{"compound": "F-covered amorphous HfO₂ (6.7 F atoms/nm²)", "system": "reaction Hf(CH3)2* + F* + CH4(g) → Hf(CH3)3* + HF(g) at a top Hf atom (originally bonded to 5 F and 1 O), 1.19 nm^2 surface supercell", "method": "HSE06-D3(BJ)//r2SCAN+rVV10", "remark": "not checked against measurements; a state may be metastable; one patch of a glass that a learned potential made; the surface is metastable, as it has a lower form", "energy change on ligand uptake [eV]": 2.58}
{"compound": "fluorinated wurtzite ZnO(10-10), with 11.9 F per nm²", "system": "reaction ZnBr* + F* + HBr(g) → ZnBr2* + HF(g) at a top Zn atom (originally bonded to 4 F and 1 O), 1.34 nm² cell", "method": "ωB97M-V//r2SCAN+rVV10", "remark": "not checked against measurements; a state may be metastable; the surface is metastable, as it has a lower form", "energy change on ligand uptake [eV]": -0.55}
{"compound": "amorphous AlF3", "system": "reaction AlH2* + F* + H2(g) → AlH3* + HF(g) at a top Al atom (originally bonded to 5 F), 1.39 nm² cell", "method": "r2SCAN+rVV10", "remark": "not checked against measurements; a state may be metastable; one site of one small amorphous model", "energy change on ligand uptake [eV]": 2.35}
{"compound": "bare α-Al2O3(0001)", "system": "reaction Al* + Hacac(g) → Al(acac)* + H* (on O) at a top Al atom (originally bonded to 3 O), 1.37 nm² cell", "method": "rev-vdW-DF2//r2SCAN+rVV10", "remark": "not checked against measurements", "energy change on ligand uptake [eV]": -2.83}
{"compound": "glassy HfF₄", "system": "reaction Hf* + PMe3(g) → Hf(PMe3)* at a top Hf atom (originally bonded to 6 F), 1.39 nm^2 surface supercell", "method": "ωB97M-V//r2SCAN+rVV10", "remark": "not checked against measurements; one site of one small amorphous model", "energy change on ligand uptake [eV]": -1.54}
{"compound": "NiCl₂(101̄4) facet", "system": "reaction Ni* + PMe3(g) → Ni(PMe3)* at a top Ni atom (originally bonded to 5 Cl), 1.44 nm^2 surface supercell", "method": "RPBE//r2SCAN+rVV10", "remark": "not checked against measurements", "energy change on ligand uptake [eV]": -0.79}
{"compound": "HfF4(100)", "system": "reaction HfCl3* + F* + HCl(g) → HfCl4* + HF(g) at a top Hf atom (originally bonded to 6 F), 1.52 nm² cell", "method": "rev-vdW-DF2//r2SCAN+rVV10", "remark": "not checked against measurements; a state may be metastable", "energy change on ligand uptake [eV]": 0.78}
{"compound": "HfO₂(1̄11) (monoclinic phase, bare surface)", "system": "reaction Hf(CH3COO)* + CH3COOH(g) → Hf(CH3COO)2* + H* (on O) at a top Hf atom (originally bonded to 6 O), 1.31 nm^2 surface supercell", "method": "ωB97M-V//r2SCAN+rVV10", "remark": "not checked against measurements; a state may be metastable", "energy change on ligand uptake [eV]": -2.23}
{"compound": "bare rutile-phase TiO₂(110) slab", "system": "reaction Ti* + Htfac(g) → Ti(tfac)* + H* (on O) (tfac = trifluoroacetylacetonate) at a top Ti atom (originally bonded to 5 O), 1.15 nm^2 surface supercell", "method": "ωB97M-V//r2SCAN+rVV10", "remark": "not checked against measurements; sensitive to the slab's thickness", "energy change on ligand uptake [eV]": -2.32}
{"compound": "β-ZrF₄ (1̄11) surface", "system": "reaction Zr* + CO(g) → Zr(CO)* at a top Zr atom (originally bonded to 6 F), 1.80 nm^2 surface supercell", "method": "HSE06-D3(BJ)//r2SCAN+rVV10", "remark": "not checked against measurements", "energy change on ligand uptake [eV]": -0.20}
{"compound": "surface-fluorinated β-Ga₂O₃(010), 11.6 F nm⁻²", "system": "reaction GaCl2* + F* + SiCl4(g) → GaCl3* + SiFCl3(g) at a top Ga atom (originally bonded to 3 F and 2 O), 1.37 nm^2 surface supercell", "method": "rev-vdW-DF2//r2SCAN+rVV10", "remark": "not checked against measurements; a state may be metastable; the surface is metastable, as it has a lower form", "energy change on ligand uptake [eV]": -0.17}
{"compound": "amorphous GaF3", "system": "reaction Ga(acac)2* + F* + Sn(acac)2(g) → Ga(acac)3* + SnF(acac)(g) at a top Ga atom (originally bonded to 5 F), 1.39 nm² cell", "method": "ωB97M-V//r2SCAN+rVV10", "remark": "not checked against measurements; a state may be metastable; crowded by its periodic images; one site of one small amorphous model", "energy change on ligand uptake [eV]": -0.13}
{"compound": "glassy AlOF", "system": "reaction Al(acac)2* + F* + Sn(acac)2(g) → Al(acac)3* + SnF(acac)(g) at a top Al atom (originally bonded to 4 F and 2 O), surface: rebuilt, cell area: 1.39 nm²", "method": "rev-vdW-DF2//r2SCAN+rVV10", "remark": "not checked against measurements; a state may be metastable; crowded by its periodic images; one site of one small amorphous model", "energy change on ligand uptake [eV]": 1.23}